{"formula": "Cu1 K1 O8 Ru2", "sg": "#148", "xc": "DFT (r2SCAN)", "calculated band-gap energy [eV]": 0.00}
{"formula": "Mo1 O14 Sr6 Ti3", "sg": "#25", "xc": "hybrid DFT (HSE06)", "calculated band-gap energy [eV]": 0.00}
{"formula": "Fr2OsO2F4", "sg": "C2/m", "xc": "DFT (r2SCAN)", "calculated band-gap energy [eV]": 1.63}
{"formula": "Cl6 Cu1 Hg1 Rb2", "sg": "#139", "xc": "hybrid DFT (HSE06)", "calculated band-gap energy [eV]": 2.14}
{"formula": "Hf1 Na2 Sc2 Se6", "sg": "#12", "xc": "hybrid DFT (HSE06)", "calculated band-gap energy [eV]": 1.88}
{"formula": "aluminate sodalite Sr4Al6O12Se", "xc": "hybrid DFT (HSE06)", "calculated band-gap energy [eV]": 4.12}
{"formula": "At1 Cl5 V2", "sg": "#6", "xc": "hybrid DFT (HSE06)", "calculated band-gap energy [eV]": 2.04}
{"formula": "ordered NiTe0.5Se0.5", "sg": "#8", "xc": "hybrid DFT (HSE06)", "calculated band-gap energy [eV]": 0.00}
{"formula": "Ag1 O8 Ru1 S2", "sg": "#12", "xc": "hybrid DFT (HSE06)", "calculated band-gap energy [eV]": 2.39}
{"formula": "weberite Na2MnCrF7", "xc": "hybrid DFT (HSE06)", "calculated band-gap energy [eV]": 4.46}
{"formula": "C7H8N6O2S", "sg": "#2", "xc": "r2SCAN+rVV10", "calculated band-gap energy [eV]": 1.98}
{"formula": "Cs2PaOBr5", "sg": "I4mm", "xc": "hybrid DFT (HSE06)", "calculated band-gap energy [eV]": 4.40}
{"formula": "Ca1 O6 W1 Zr1", "sg": "#163", "xc": "hybrid DFT (HSE06)", "calculated band-gap energy [eV]": 5.02}
{"formula": "BaMo(PO4)2", "sg": "C2/m", "xc": "hybrid DFT (HSE06)", "calculated band-gap energy [eV]": 1.92}
{"formula": "Al3 Cr1 O6", "sg": "#7", "xc": "hybrid DFT (HSE06)", "calculated band-gap energy [eV]": 5.29}
{"formula": "Ba5Te4I", "sg": "Immm", "xc": "r2SCAN+rVV10", "calculated band-gap energy [eV]": 0.00}
{"formula": "Fe3 Ir2 Pd1", "sg": "#123", "xc": "hybrid DFT (HSE06)", "calculated band-gap energy [eV]": 0.00}
{"formula": "Al1 Cr1 Nb1", "sg": "#38", "xc": "hybrid DFT (HSE06)", "calculated band-gap energy [eV]": 0.00}
{"formula": "BiFeIrO6", "sg": "P-31c", "xc": "hybrid DFT (HSE06)", "calculated band-gap energy [eV]": 0.00}
{"formula": "Br6 In1 Pb2 Tl1", "sg": "#146", "xc": "hybrid DFT (HSE06)", "calculated band-gap energy [eV]": 3.32}
{"formula": "O6 Pb3 Ti1", "sg": "#36", "xc": "GW (G₀W₀@r2SCAN)", "calculated band-gap energy [eV]": 2.22}
{"formula": "C5H6F6O2", "sg": "#1", "xc": "hybrid DFT (HSE06)", "calculated band-gap energy [eV]": 7.66}
{"formula": "Hg3SiO2F6", "sg": "P-3m1", "xc": "r2SCAN+rVV10", "calculated band-gap energy [eV]": 2.56}
{"formula": "Cu1 S2 Se1 Tl1 Zr1", "sg": "#63", "xc": "hybrid DFT (HSE06)", "calculated band-gap energy [eV]": 1.22}
{"formula": "magnesium manganese(III) oxide (MgMn2O4)", "sg": "#4", "xc": "hybrid DFT (HSE06)", "calculated band-gap energy [eV]": 2.76}
{"formula": "O7 Si2 V2", "sg": "#2", "xc": "hybrid DFT (HSE06)", "calculated band-gap energy [eV]": 3.24}
{"formula": "Na3Th2PaTe6", "sg": "C2/m", "xc": "r2SCAN+rVV10", "calculated band-gap energy [eV]": 0.00}
{"formula": "Ca2 Ge4 Ir1 Pt3", "sg": "#115", "xc": "DFT (r2SCAN)", "calculated band-gap energy [eV]": 0.00}
{"formula": "K2BaIrO5", "sg": "Immm", "xc": "hybrid DFT (HSE06)", "calculated band-gap energy [eV]": 1.93}
{"formula": "sulfurous oxychloride (SOCl2)", "sg": "#14", "xc": "hybrid DFT (HSE06)", "calculated band-gap energy [eV]": 4.85}
{"formula": "Ag1 Cl4 K2 Li1", "sg": "#74", "xc": "hybrid DFT (HSE06)", "calculated band-gap energy [eV]": 4.65}
{"formula": "Cr1 S3 Ti1", "sg": "#148", "xc": "hybrid DFT (HSE06)", "calculated band-gap energy [eV]": 0.66}